Simulation summary

Ti in Fm-3m, neutral Ti vacancy, 27-atom cell by PBEsol → DOS within ~0.4 eV of E_F 1.587 states/eV per atom
tetragonal cobalt nickel silicide (Co₃NiSi₈) in I4/mmm, tetragonal by rev-vdW-DF2 → DOS within ~0.4 eV of E_F 0.274 states/eV per atom
rhombohedral calcium nickel hydride (CaNiH₃) in R-3m, rhombohedral, substitutional Ti on the Ca site (TiCa), substitution level 1/7 by revTPSS → DOS within ~0.4 eV of E_F 0.201 states/eV per atom, spin polarization near E_F 10.20 %, total spin moment m_s of the cell 1.648 μ_B, largest on-site spin moment 1.182 μ_B
cubic cadmium oxide in Fm-3m, cubic by PBE → DOS within ~0.4 eV of E_F 0.049 states/eV per atom, G_Hill 44.83 GPa, isotropic Young's modulus in the Voigt–Reuss–Hill (VRH) scheme 120.3 GPa, elastic tensor component C11 183.6 GPa, elastic tensor component C12 97.85 GPa, elastic tensor component C44 46.20 GPa
TaWCSi in P-1, neutral W-on-Si antisite, under +1.2% of biaxial strain in the (001) plane (on the ordered crystal's own axes), 24-atom cell by PW91 → DOS within ~0.4 eV of E_F 0.436 states/eV per atom
hexagonal Cu₃Sn intermetallic in P6₃/mmc, hexagonal, neutral Cu-on-Sn antisite defect (CuSn), simulation box of 24 atoms by PBEsol → DOS within ~0.4 eV of E_F 0.293 states/eV per atom
cubic SrHg intermetallic in Pm-3m, cubic, substitutional Ga on the Hg site (GaHg), substitution level 1/16 by WC → DOS within ~0.4 eV of E_F 0.605 states/eV per atom
Ta2V in I4/mmm by PBEsol → DOS within ~0.4 eV of E_F 1.391 states/eV per atom
HfTa2NbN4 in P-6m2, Ti substituting for Hf, 1 in 4 by AM05 → DOS within ~0.4 eV of E_F 0.256 states/eV per atom
trigonal zirconium titanium tantalum nitride (ZrTiTaN₃) in P3m1, trigonal by PBEsol → DOS within ~0.4 eV of E_F 0.381 states/eV per atom
monoclinic lead germanide (PbGe₉) in Cm, monoclinic by PBE → DOS within ~0.4 eV of E_F 0.085 states/eV per atom
SrCu2Sb2 in P4/nmm, neutral Cu vacancy (5-fold site), 30-atom cell by PBE → DOS within ~0.4 eV of E_F 0.331 states/eV per atom
trigonal Sc₂AlRu₃ intermetallic in P-3m1, trigonal by PBE → DOS within ~0.4 eV of E_F 0.862 states/eV per atom, G_Hill 62.55 GPa, isotropic Young's modulus in the Voigt–Reuss–Hill (VRH) scheme 165.9 GPa, maximum phonon frequency at Γ (simulation cell) 276.1 cm⁻¹, directionally averaged bare plasma frequency 4.528 eV, bare in-plane plasma frequency ω_p,ab 4.538 eV
SnSi2Ge3 in P3m1 by LAK → DOS within ~0.4 eV of E_F 0.033 states/eV per atom
orthorhombic PdCu₇ intermetallic in Pmmm, orthorhombic by r2SCAN → DOS within ~0.4 eV of E_F 0.283 states/eV per atom
FeB-type LaSi in Pnma by r2SCAN → DOS within ~0.4 eV of E_F 0.764 states/eV per atom